[r²SCAN] Ni2Mn3O8 in P43212: energy of formation = -1.70 eV per atom
[r²SCAN] CsLiFeCrV₂O₉ in P2₁/m: energy of formation = -2.38 eV per atom
[r²SCAN+rVV10] Cd₃ZnTe₄ (cadmium zinc telluride) in P-43m: energy of formation = -0.51 eV per atom
[r²SCAN] WFe₄Be₂Si (tungsten iron beryllium silicide) in I4/mcm: energy of formation = -0.03 eV per atom
[r²SCAN] AlHfVO₆ (aluminum hafnium vanadium oxide) in P2₁/c: energy of formation = -3.14 eV per atom
[r²SCAN+rVV10] Co₂NiCu₃As₃ (cobalt nickel copper arsenide) in P2₁/m: energy of formation = -0.11 eV per atom
[r²SCAN] BaZrNbSe₅ (barium zirconium niobium selenide) in P1: energy of formation = -1.56 eV per atom
[r²SCAN] FeN in Fm-3m: energy of formation = 0.08 eV per atom